First-principles data

Formula	System	Theory	Remark	Ground-state IAO charge of Si [e]
SiO$_{2}$/Si(001) (model 3)	Si atom (bonded to 4 Si at 2.35 to 2.39 Å; 2.3 Å from the defect's centre; 3.3 Å into the Si from the interface) at a Si vacancy (charge -1; spin moment 1 μB; 4.8 Å into the Si from the interface) in a stack	hybrid DFT (HSE06)	one small model of the interface; atoms move off their sites	-0.01